Calculated properties

Cu1 O3 Y1 in No. 62, Hf at the Y position, 1 in 8 / DD-RSH-CAM (remark: doubtful) / calculated widest DOS gap near the Fermi level E$_{F}$ 1.882 eV
Au9 Hf1 Mn1 Ta1 in No. 139 / DFT (LDA) / D(E) averaged from about 0.4 eV below to about 0.4 eV above E$_{F}$ 0.978 states/eV per atom / near-E$_{F}$ spin polarization -16.82 % / maximum site-projected spin moment 4.149 Bohr magnetons
Cl6 Mg1 V2 in No. 12 / rVV10 (remark: not the ground state) / maximum site-projected spin moment 2.581 Bohr magnetons
Fe6Co2N, (101) film, about 8 Å thick (on the ordered crystal's own axes) / DFT (PBEsol) / vacuum work function 4.9 eV
Al1 Ru2 Si1 in No. 123, (110) facet, 8.3 Å film / hybrid DFT (HSE06) (remark: doubtful: it includes the strain energy of another functional's geometry) / surface energy 2.4 J/m²
La2 Sb1 Se1 in No. 123, neutral La monovacancy (next to 2 Sb and 4 Se), 32-atom cell / DFT (r2SCAN) / mean outward relaxation of the nearest neighbours around the defect 0.070 angstrom / largest displacement magnitude among host-lattice atoms 0.125 angstrom
Ga2Al3As5 in Cm / r2SCAN+D3(BJ) / hole conductivity effective mass (directional harmonic mean) 0.218 mₑ
Ge2 Mg1 O6 Sn1 in No. 15, (001) facet, 10.7 Å film / HISS / conduction band minimum below the vacuum level 2.7 eV
Ag8 Ba1 Sr1 Zn2 in No. 187 / rev-vdW-DF2 / D(E) averaged from about 0.4 eV below to about 0.4 eV above E$_{F}$ 0.392 states/eV per atom
La2PdN2 in I4/mmm / DFT (PBEsol) / incompressibility 120 GPa
Pt1 S1 Se3 V1 in No. 8, nanosheet, 1 layer / rVV10 / net magnetization 0.2 μB per atom
SrFeCoSi2 in I-4m2 / DFT (r2SCAN) (remark: without LO-TO splitting) / highest Γ-point phonon frequency 425 cm⁻¹
ZrPd4Al3 in R-3m / EAM (force field) (remark: doubtful: it relaxed to a cell whose proportions differ from the given one's by over 8%) / elastic constant C$_{11}$ 140.2 GPa / elastic constant C$_{12}$ 76.55 GPa / elastic constant C$_{13}$ 56.53 GPa / elastic constant C$_{33}$ 163.9 GPa / elastic constant C$_{44}$ 10.40 GPa
Ag1 Ba1 La1 S3 in No. 11 / DFT (PBEsol) / V/N 24 Å3/atom
Al1 As1 C2 Mn4 in No. 187, (11$\bar{2}$0) facet, 7.3 Å film / DFT (LDA) / net magnetization 1.0 μB per atom
Ag8 Au3 in No. 12 / r2SCAN-L (remark: doubtful: it includes the strain energy of another functional's geometry) / formation energy -0.1 eV atom⁻¹